Q: What does optB88-vdW//rev-vdW-DF2 give for the reaction cyclo[CH(O)CHCHCHCH]* + O* → cyclo[CCH(O)CHCHCH]* + OH* on Rh(211) (remark: not checked against measurements)?
A: The ΔEr (each adsorbed species calculated separately) is 0.00 eV.

Q: What does PBE0-D3(BJ) on r2SCAN+rVV10 geometries give for the reaction Si-CH3 + HBr → Si-Br + CH4 of one molecule with one Si-CH3 bond in a-SiCN:H with 39 at.% H (modeled as Si36N22C28H54) (one bond chosen as representative, 1.86 Å long, coordination 2 N + 2 C at the attacked Si and 3 H + 1 Si at the leaving C, angles to the bond at that C 110°, 110°, 113°) (remark: the same calculation in r2SCAN+rVV10 missed its lab check on reaction energies; the glass is a bond-switching model)?
A: The overall reaction energy from the separated molecule and glass to the reacted glass and gaseous by-product (negative if exothermic) is -1.29 eV.

Q: What does RPBE//rev-vdW-DF2 give for CCHC(C)O* dissociation to CCC(C)O* + H* at the (110) surface of molybdenum (remark: not checked against measurements)?
A: The ΔEr (each adsorbed species calculated separately) is 0.26 eV.

Q: What does rev-vdW-DF2 give for CCHO* dissociation to CCO* + H* at the (211) surface of iridium (remark: not checked against measurements)?
A: The ΔEr (each adsorbed species calculated separately) is -0.20 eV.

Q: What does RPBE//rev-vdW-DF2 give for the reaction SiClF3(a) → SiF3(a) + Cl(a) on IrSi(011), Si termination, b < a < c axis convention (remark: not checked against measurements)?
A: The ΔEr (each adsorbed species calculated separately) is -1.20 eV.

Q: What does r2SCAN+rVV10//rev-vdW-DF2 give for the reaction HCl* → Cl* + H* on Si-terminated CoSi2(111) precovered with 16.1 Si per nm² (supercell area of 1.12 nm²) (remark: not checked against measurements)?
A: The ΔEr (each adsorbed species calculated separately) is -1.72 eV.

Task: estimate the RPBE//r2SCAN+rVV10 result for the etch step *Ru + *O → RuO(g) (the Ru is an adatom, and takes O from the terrace) on Ru(0001) with 1.0 O/nm² on the terrace (1.01 nm² supercell) (remark: not checked against measurements; its electronic state is in doubt).
Answer: reaction energy to the adsorbed products, before desorption 0.20 eV and reaction energy with the product kept adsorbed in its lowest-energy geometry found -0.34 eV

Q: What does r2SCAN+rVV10//rev-vdW-DF2 give for Ru(PF3)2* → Ru(PF3)* + PF3* on Ru/Si-terminated RuSi(110) with the CsCl structure (remark: this method puts whole depositions too far uphill)?
A: The ΔEr (each adsorbed species calculated separately) is 0.34 eV.

Q: What does RPBE//rev-vdW-DF2 give for the reaction SiH2F2(a) → SiH2F(a) + F(a) on PtSi(011), Si termination, b < a < c axis convention (remark: not checked against measurements)?
A: The ΔEr (each adsorbed species calculated separately) is -1.06 eV.

Task: estimate the r2SCAN+rVV10//rev-vdW-DF2 result for the reaction Ti(CH3NCH2)(N(CH3)2)Cl2* → Ti(N(CH3)2)Cl2* + CH3NCH2* on Si/Ti-terminated C54-TiSi2(131) (axes a < b < c) (remark: this method puts whole depositions too far uphill).
Answer: ΔEr (each adsorbed species calculated separately) -0.82 eV

Task: estimate the HSE06-D3(BJ)//r2SCAN+rVV10 result for the reaction O-H* + Hf(MeCp)2Me2 → O-Hf(MeCp)Me2* + MeCpH (Hf(MeCp)2Me2 = dimethylbis(methylcyclopentadienyl)hafnium) on model SiOCH: methylated a-SiO2, 2.8 Si-CH3 nm⁻², 1.4 OH nm⁻² (surface cell area 1.45 nm²) (remark: not checked against measurements; one patch of a glass that a learned potential made; the slab may have a lower form).
Answer: energy of the adsorbed products relative to the separated reactants -1.12 eV, overall energy change of reaction from isolated reactants to isolated products -0.61 eV and ΔE_des (gaseous product) 0.50 eV

Task: estimate the optB88-vdW//rev-vdW-DF2 result for the elementary step (CH3)3CNH2* + O* → CH3C(CH2)(CH3)NH2* + OH* on W(110) (remark: not checked against measurements).
Answer: ΔEr (each adsorbed species calculated separately) 0.72 eV

Task: estimate the RPBE//r2SCAN+rVV10 result for the etch step *NbBr + *Br → NbBr2(g) (the Nb is an adatom, and takes Br from the terrace) on Nb(110) with 3.3 Br/nm² on the terrace (1.23 nm² supercell) (remark: not checked against measurements).
Answer: reaction energy to the adsorbed products, before desorption -0.12 eV

Task: estimate the optB88-vdW//r2SCAN+rVV10 result for the reaction O-H* + Ru(EtCp)(NC4H4) → O-Ru(EtCp)* + pyrrole (Ru(EtCp)(NC4H4) = (ethylcyclopentadienyl)(pyrrolyl)ruthenium) on TiN(111) with θ(O) = 1 at the next N sites and θ(H) = 1/3 on top of the O (surface cell area 0.93 nm²) (remark: not checked against measurements).
Answer: overall energy change of reaction from isolated reactants to isolated products -0.30 eV

Q: What does RPBE//rev-vdW-DF2 give for the reaction Co(Me-amd)2* + H* → Co(Me-amd)* + HMe-amd* on Al/Co-terminated CoAl(110) (HMe-amd: N,N'-dimethylacetamidine, Me-amd: N,N'-dimethylacetamidinate) (remark: this method puts whole depositions too far uphill)?
A: The ΔEr (each adsorbed species calculated separately) is 0.13 eV.

Task: estimate the r2SCAN+rVV10//rev-vdW-DF2 result for H loss from cyclic CCHCHCHCH* to cyclic CCCHCHCH* and adsorbed H on Al-terminated RuAl(100) (remark: not checked against measurements).
Answer: ΔEr (each adsorbed species calculated separately) 0.02 eV

Q: What does r2SCAN+rVV10 give for the reaction O-AlMe(OiPr)* → O-AlHMe* + Me2C=O (β-hydride elimination; following O-H* + AlMe2(OiPr) → O-AlMe(OiPr)* + CH4; the grafted Al is bonded to one O and one OH of the surface) on hydroxylated α-Al2O3(0001), with 15.3 bridging OH per nm² (1.37 nm² cell) (remark: not checked against measurements)?
A: The energy of reaction to the separated products is 2.55 eV, the reaction energy to the adsorbed products, before desorption is 1.88 eV and the desorption energy of the volatile product is 0.66 eV.

Q: What does rev-vdW-DF2 give for the reaction CHCHCC* → C2H2* + C2* on Al/Rh-terminated RhAl(110) (remark: not checked against measurements)?
A: The ΔEr (each adsorbed species calculated separately) is -0.02 eV.

Task: estimate the ωB97M-V//r2SCAN+rVV10 result for the reaction SiHCl(g) → SiHCl* (addition to dangling bonds; the Si atom bridges the two sites) at two neighbouring top atoms (bare C and bare C) on 4H-polytype SiC(000-1) otherwise covered by H (0.98 nm² supercell) (remark: not checked against measurements).
Answer: E(product) − E(separated reactants) -5.06 eV

Task: estimate the r2SCAN+rVV10//rev-vdW-DF2 result for the reaction SiHCl3* → SiHCl2* + Cl* on Si-terminated NbSi2(10-12) (remark: not checked against measurements).
Answer: ΔEr (each adsorbed species calculated separately) -1.18 eV

Task: estimate the optB88-vdW//rev-vdW-DF2 result for the reaction HCOOH* → COOH* + H* on Co(0001) (remark: not checked against measurements).
Answer: ΔEr (each adsorbed species calculated separately) -0.35 eV

Task: estimate the r2SCAN+rVV10//rev-vdW-DF2 result for HF* → F* + H* on Si-terminated tetragonal MoSi2(112) (remark: not checked against measurements).
Answer: ΔEr (each adsorbed species calculated separately) -2.20 eV

Q: What does optB88-vdW//rev-vdW-DF2 give for the reaction BHN(C(CH3)(NCH(CH3)2))(CH(CH3)2)* → BN(C(CH3)(NCH(CH3)2))(CH(CH3)2)* + H* on Cu(111) (remark: not checked against measurements)?
A: The ΔEr (each adsorbed species calculated separately) is 0.01 eV.

Task: estimate the rev-vdW-DF2 result for the reaction Al(CH3CH(CH2)CH3)I2* → AlI2* + CH3CH(CH2)CH3* on Al-terminated θ-CuAl2(001) (remark: this method puts whole depositions too far uphill).
Answer: ΔEr (each adsorbed species calculated separately) 0.17 eV